HSE06 gives a N interstitial (N_i) in IGZO (P2/m) (Ga and Zn ordered in rows, charge 0, spin 1/2, about Cs symmetry, nucleus: In with 6 O at 2.11 to 2.26 Å, 2.93 Å from the atom with the most spin, mean of 2 alike) (remark: the isotropic part lacks core polarization) a ¹¹⁵In isotropic hyperfine constant of 127 MHz and a ¹¹⁵In anisotropic HF coupling A_aniso (A∥ = A_iso + 2A_aniso) of 7.99 MHz.

HSE06 on r2SCAN geometries gives an In atom (bonded to 6 O; to 5 O without the defect; 2.47 Å from the defect) at interstitial H (charge -1; as a hydroxyl; nearest metals In at 2.5 Å, In at 2.5 Å, In at 2.6 Å, In at 2.9 Å and In at 2.9 Å) in In-Zn-O in the amorphous phase (In:Zn at. ratio 5:1) (remark: such values missed their lab check, which had only other elements; a learned potential made the glass; the structure isn't a minimum in HSE06; it may ionize in a larger cell; metals trap two of the electrons, and in HSE06 such forms are almost never as stable as charge +1; includes a lasting rearrangement of the glass) a ¹¹⁵In nuclear quadrupole coupling constant (C_Q) of 283 MHz.

HSE06 gives a N–Ge defect pair (N_i–Ge_Ga) in hexagonal gallium(III) nitride (charge +1, spin 1/2, about C1 symmetry, nucleus: Ge with 4 N at 1.80 to 1.88 Å, part of the defect, 2.66 Å from the atom with the most spin) (remark: the isotropic part lacks core polarization) an isotropic component of the germanium-73 hyperfine tensor of -22.0 MHz and a b(⁷³Ge) (hyperfine tensor with A∥ = a + 2b) of -2.66 MHz.

TASK on r2SCAN+rVV10 geometries predicts that a hexagonal wurtzite Al0.67Sc0.33N(0001) slab between the Ti-terminated (111) surfaces of two TiN electrodes shorted together (8 cation planes thick, ordered alloy with zigzag chains of the rarer cation, rock-salt TiN strained to fit the film, abrupt single-domain model, with Hf in place of all the outermost cations at its top interface) (remark: not checked against measurements; the electrode is strained by up to 5.6%) has a change in mean electron barrier of both interfaces on polarization reversal (P_up − P_down) of -0.67 eV.

transition-state theory with Eckart tunneling on ωB97M-V//ωB97X-D3(BJ) predicts that the reaction Co(CH2CHCH2)(CO)3(g) + SiHCl3(g) → Co(SiCl3)(CO)3(g) + CH3CHCH2(g) (remark: not checked against measurements; part of the path wasn't followed, so the barrier may be higher) has a log10 of the reaction efficiency k/k_coll at 100 °C in the high-pressure limit of -14.8, a log10 of the reaction efficiency k/k_coll at 200 °C in the high-pressure limit of -12.9, a log10 of the reaction efficiency k/k_coll at 300 °C in the high-pressure limit of -11.6 and a log10 of the reaction efficiency k/k_coll at 400 °C in the high-pressure limit of -10.7.

HSE06-D3(BJ)//r2SCAN+rVV10 predicts that the reaction Cl* + H* → HCl(g) (recombinative desorption) at neighbouring atoms of two dimers in one row (Ge-Cl and Ge-H) on otherwise clean Ge(001)-2×1 with one Ga atom as the first atom's dimer partner (2.56 nm² cell) (remark: r2SCAN+rVV10 missed its lab check on barriers; the saddle may be that of another motion) has an activation energy of 1.85 eV and a reverse reaction barrier relative to the adsorbed product state of 0.08 eV.

RPBE + harmonic transition-state theory on rescaled rev-vdW-DF2 geometries and vibrations predicts that outward S diffusion at the Al-terminated (110) surface of γ-TiAl (indices of the four-atom cell, 1.5 S atoms/nm², from its most stable site 2.15 to 5 Å deep to that up to 2.15 Å deep) (remark: not checked against measurements; metastable, as a structure with a displaced host atom lies lower) has a log₁₀[k(200 °C)/s⁻¹] of -4.9, a log₁₀[k(300 °C)/s⁻¹] of -1.7 and a log₁₀[k(400 °C)/s⁻¹] of 0.5.

r2SCAN predicts that an O atom (bonded to 3 In and 1 Ga; 2.63 Å from the defect) at an O vacancy holding one H (charge +1; as H on metal; the missing O was bonded to 3 In and 1 Zn; nearest metals In at 2.0 Å, Zn at 2.0 Å, In at 2.3 Å, In at 2.4 Å and Ga at 3.2 Å) in a-In–Ga–Zn–O with cation ratio In:Ga:Zn = 2:1:1 (remark: not checked against measurements; a learned potential made the glass; without the cell's charged background, about 0.2 eV higher per unit of positive charge; with the core hole its sign may differ) has an O 1s XPS binding energy shift (initial-state approximation) referenced to the mean of all O sites in the defect-free film of 0.02 eV and an initial-state O 1s core-level binding energy shift relative to the same atom in the defect-free structure of 0.65 eV.

r2SCAN+rVV10 predicts that single Zr atom on suspended single-layer 1T-ZrS2 with one V_S in the top face (where it lands from below) has a q_Bader(Zr) of 1.22 e, a Hirshfeld spin moment of Zr of 0.00 μ_B, a total spin moment of the cell of 0.0 μ_B, a minimum Zr–S separation of 2.43 Å and a nearest-neighbor Zr-Zr distance of 3.11 Å.

r2SCAN+rVV10 predicts that a substrate-free HfO2 film 6 cation layers thick, cut parallel to the (001) plane of the monoclinic P21/c crystal (2×1 cell, bare, doped with 1 Ca for Hf and 1 O vacancy per 53 Å² cell, dopants in the middle layers) (remark: not checked against measurements) has an average bond-vector change from doping in the 1-from-surface cation layer, both-face mean of 0.04 Å, an average bond-vector change from doping in the 2-from-surface cation layer, both-face mean of 0.08 Å and an average bond-vector change from doping in the 3-from-surface cation layer, both-face mean of 0.28 Å.

r2SCAN+rVV10 predicts that one N2 molecule in GeSe2 in the amorphous state (at one cell's lowest site, centred 3.61 Å from the nearest atom of the undisturbed glass, closest contact N to Se 3.53 Å, at rest) (remark: a learned potential made the glass) has a maximum guest harmonic frequency in the frozen-host approximation of 2480 cm^-1, a rigid-host harmonic frequency ω of guest mode 2 (in descending order of frequency) of 130 cm^-1, a rigid-host harmonic frequency ω of guest mode 3 (in descending order of frequency) of 100 cm^-1, a 4th highest harmonic frequency of the guest (host atoms fixed) of 90 cm^-1, a 5th highest harmonic frequency of the guest (host atoms fixed) of 60 cm^-1 and a 6th highest harmonic frequency of the guest (host atoms fixed) of 40 cm^-1.

HSE06 on r2SCAN geometries predicts that an O atom (bonded to 3 In and 1 Zn; 3.00 Å from the defect) at an O vacancy (charge +2; the missing O was bonded to 3 In and 1 Zn; nearest metals In at 2.2 Å, In at 2.4 Å, Zn at 2.7 Å, In at 2.7 Å and Zn at 2.9 Å) in amorphous In-Ga-Zn oxide (In:Ga:Zn = 3:1:1) (remark: such values missed their lab check; a learned potential made the glass) has a ¹⁷O quadrupole coupling constant (C_Q) of 2.93 MHz.

r2SCAN+rVV10 gives a shorted capacitor of polar (Pca21) HfO2 (001) between Mo(110) electrodes (8 cation planes thick, bcc Mo strained to fit the film, abrupt single-domain model, polarization counted from cubic fluorite, with 1 O removed for each outermost cation at its top interface, polarized away from the top interface) (remark: not checked against measurements) a Δ(E_CBM − E_F) at the top interface relative to the stoichiometric termination of -0.28 eV.

r2SCAN+rVV10 on rescaled r2SCAN geometries gives a P interstitial (P_i) in titanium monosilicide (Pnma) (under 1 bar of P2, if no compound forms) (remark: not checked against measurements) a log10 of the equilibrium concentration of dissolved P in atoms per host atom at 100 °C of -31.4, a log10 of the equilibrium concentration of dissolved P in atoms per host atom at 400 °C of -19.6 and a log10 of the equilibrium concentration of dissolved P in atoms per host atom at 800 °C of -14.1.

r2SCAN molecular dynamics predicts that one impact of a neutral 50 eV Ar atom on hydroxylated monoclinic HfO2(001), with 7.6 bridging OH per nm², after adding 7.6 HF per nm² (incident along the normal, aimed at a point 0.1 Å from the highest Hf atom, on a line that passes 0.70 Å from F at the top and 1.99 Å from H at the top, slab at 0 K, depths below the host's highest atom, negative above it) (remark: the total energy wasn't well conserved; one trajectory, not a mean) has a potential energy gained by the system at time 26.4 fs of 18.36 eV, a potential energy gained by the system at time 41.7 fs of 20.39 eV, a potential energy gained by the system at time 66.4 fs of 23.11 eV, a potential energy gained by the system at time 91 fs of 22.54 eV, a potential energy gained by the system at time 112.7 fs of 21.66 eV and a potential energy gained by the system at time 134.3 fs of 22.16 eV.

HSE06-D3(BJ)//r2SCAN+rVV10 gives the etch step (*Si)(*SiF)2SiF + F(g) → Si-F-Si, with the radical bridging the two atoms whose bond has parted (F• breaking the Si-Si chain bond) on Si(110), with one F on each top Si atom (1.25 nm² cell) (remark: not checked against measurements; a structure isn't fully relaxed) an energy of reaction, separated reactants to product of -2.58 eV.

r2SCAN+rVV10 gives the reaction Hf-O + HBr → Hf-Br + H-O of one molecule with one Hf-O bond in amorphous Hf2Si2O5N2 (at one 1.97 Å bond picked as typical, with the attacked Hf bonded to 4 O and 2 N, and the leaving O to 2 Hf at an angle of 132° to the bond) (remark: this method missed its lab check on reaction energies; a learned potential made the glass; other bonds change too; the search is unsure in glasses with a metal; the molecule falls apart with no barrier; the attacked bond doesn't fully break) a Gibbs free energy of reaction at 25 °C with each gas at 1 bar of 1.52 eV, a Gibbs free energy of reaction at 400 °C with each gas at 1 bar of 2.15 eV and a Gibbs free energy of reaction at 900 °C with each gas at 1 bar of 2.96 eV.

PBEsol gives the Si vacancy on Si/W-terminated C11b WSi2(103) (ideal cut) (remark: the same calculation in r2SCAN missed its lab check on pure metals' adatoms; this ideal face wouldn't be stable in equilibrium; may not be converged with the cell's size) an effective diffusion barrier along [010], formation energy plus migration barrier, stoichiometric crystal at 300 °C of 2.36 eV and an Arrhenius activation energy for diffusion (formation + migration) at right angles to [010], stoichiometric material at 300 °C of 3.02 eV.

RPBE//r2SCAN+rVV10 gives the reaction NH3(g) + CH3* → NH2* + CH4(g) (exchange with a surface group; the molecule's H atom bonds to the surface group's C atom, and the rest of the molecule stays on the surface) at a surface Ga atom on Al0.5Ga0.5N(0001) otherwise covered with H (H on three top atoms in four, a neighbouring Ga bears H, 1.02 nm² cell) (remark: not checked against measurements; one random arrangement of the alloy) an adsorption energy prior to reaction (negative values indicate binding) of -1.61 eV, a reaction energy after byproduct desorption, relative to the separated reactants of -0.98 eV, a ΔE (separated reactants → adsorbed products, before desorption) of -0.77 eV and a volatile by-product desorption energy of -0.21 eV.

PBEsol ΔSCF on r2SCAN geometries gives Y on Ge's site next to a vacancy of O in α-quartz GeO2 (P3121) (charge +1, atom: O with 1 Ge at 1.71 Å and 1 Y at 2.07 Å, 2.1 Å from the defect) (remark: such values missed their lab check) an O 1s core-level shift (CLS) referenced to the ideal bulk crystal of -1.00 eV.

PBEsol with a finer k-mesh on r2SCAN+rVV10 geometries gives a metal–ferroelectric–metal stack (P4mm PbZr0.5Ti0.5O3 (001) film, RhAl (001) electrodes with Rh termination, short-circuited) (16 cation planes thick, ending in (Zr,Ti)O2 below and PbO above, ordered alloy, CsCl-type RhAl strained to fit the film, abrupt single-domain model, at the top electrode) (remark: the same calculation in r2SCAN+rVV10 missed its lab check; the electrode is strained by up to 5.2%; a band edge is near the Fermi level in r2SCAN+rVV10, so carriers may spill into the film; includes any change in the interface's bonding) a change in electron Schottky barrier height on polarization reversal (P away from minus toward the electrode) of 0.55 eV.

HSE06 on r2SCAN geometries gives an O atom (bonded to 2 Ga and 2 Zn; 3.52 Å from the defect) at interstitial H (charge -1; as a hydroxyl; nearest metals Zn at 2.5 Å, Ga at 2.5 Å, Zn at 2.6 Å, Zn at 2.7 Å and Zn at 3.0 Å) in Ga-Zn-O in the amorphous phase (Ga:Zn at. ratio 1:2) (remark: such values missed their lab check; a learned potential made the glass; metals trap two of the electrons, and in HSE06 such forms are almost never as stable as charge +1; includes a lasting rearrangement of the glass) a ¹⁷O quadrupole coupling constant (C_Q) of -3.05 MHz.

PBEsol ΔSCF on r2SCAN+rVV10 geometries predicts that a C atom (in C3H9Si; bonded to 3 H and Si; one of 3 alike) of the adsorbed product of the step SiMe3(NMe2) → SiMe3* + NMe2* on low-quartz SiO2(0001), bare, siloxane-terminated (coverage 0.70 per nm²) (remark: not checked against measurements; the product may have lower forms) has a ΔE_B(C 1s) relative to C bound to one Si and 3 H in gaseous (CH3)3SiN(CH3)2 of -0.16 eV.

HSE06-D3(BJ)//r2SCAN+rVV10 gives the reaction Sn(tfac)2* + 2 F* → Sn vacancy + SnF2(tfac)2(g) (tfac = trifluoroacetylacetonate) at a top Sn atom (originally bonded to 6 F) on SnF4(001) (1.65 nm² cell) (remark: not checked against measurements) an E_des of the etch product of 3.15 eV.

r2SCAN+rVV10 gives NF3 adsorbate on the clean (111) surface of nickel (coverage 1.20 per nm², intact) (remark: at best metastable, as a reacted form is lower in r2SCAN+rVV10) a closest bonding distance of adsorbate N to surface Ni of 1.96 Å and a largest Δr(F–N) upon adsorption of 0.015 Å.

harmonic transition-state theory on RPBE//rev-vdW-DF2 predicts that the step in which adsorbed N2H4 and adsorbed CH3O react to give adsorbed CH3OH and adsorbed NH2NH on Hf/N-terminated HfN(100) (remark: a lower minimum lies just before the saddle) has a log₁₀(k_1/s⁻¹), forward step, per site with θ = 1 for each adsorbed reactant, T = 200 °C of 4.7, a log₁₀(k_1/s⁻¹), forward step, per site with θ = 1 for each adsorbed reactant, T = 300 °C of 6.0 and a log₁₀(k_1/s⁻¹), forward step, per site with θ = 1 for each adsorbed reactant, T = 400 °C of 7.0.

PBEsol on HSE06 geometries gives a substitutional Ru impurity at the Zr site (RuZr) in monoclinic zirconium dioxide (P21/c) (charge -1, spin 1/2, about C1 symmetry, nucleus: O with 1 Ru at 2.00 Å and 2 Zr at 2.05 to 2.08 Å, 2.0 Å from the atom with the most spin) an isotropic ¹⁷O HFCC of -1.04 MHz, a ¹⁷O dipolar hyperfine coupling T (A∥ = a_iso + 2T) of -5.58 MHz, an e²qQ/h for ¹⁷O of -3.58 MHz and a spin-up minus spin-down electron count in the atom's Voronoi cell of 0.030 electrons.

HSE06 predicts that a Cu interstitial (Cu_i) in ordered Ga0.5Al0.5Sb (P-4m2) (an ordered alloy) (remark: a lower state may be missing; this method missed its lab check) has a q_max (stable charge states) of 1 e and a lower end of the stable charge-state range of 0.00 e.

r2SCAN on HSE06 geometries predicts that a substitutional Zn impurity at the La site (ZnLa) in hexagonal lanthana (P-3m1) (charge +2, spin 3/2, about C3v symmetry, nucleus: O with 1 Zn at 2.00 Å and 3 La at 2.43 to 2.61 Å, 3.13 Å from the atom with the most spin, mean of 3 alike) (remark: a lower, rearranged state exists; the ground state is unsure; in a test radical the isotropic part was over 25% off the all-electron value) has an isotropic ¹⁷O HFCC of -3.88 MHz and a ¹⁷O dipolar hyperfine coupling T (A∥ = a_iso + 2T) of -2.79 MHz.

B3LYP-D4/C-PCM with no outer waters predicts that aqueous-phase [MoO3(C6H5O3)(H2O)]− (distorted octahedral, singlet, ligand bound by 1 carbonyl O and 1 phenolic O; ligand, in any protonation state: maltolate) has a maximum harmonic frequency ω_max of 3835 cm^-1.

r2SCAN+rVV10 on r2SCAN geometries predicts that an extra Ir atom in amorphous sp²-bonded BN (charge +1, Fermi level at mid-gap, mean over cells' lowest sites) (remark: not checked against measurements; the glass is a bond-switching model; the guest binds to a flaw of the glass in some cells; the glass settled further in some cells) has a formation energy in the Ir-rich limit (bulk Ir reference) of 3.01 eV and an incorporation energy relative to an isolated Ir atom of -4.57 eV.

CCSD(T)//ωB97X-D3(BJ) gives the metathesis reaction CuI + TiCl4 → CuCl + TiCl3I in the gas phase (remark: not checked against measurements) a 298 K reaction enthalpy of 46.4 kJ/mol.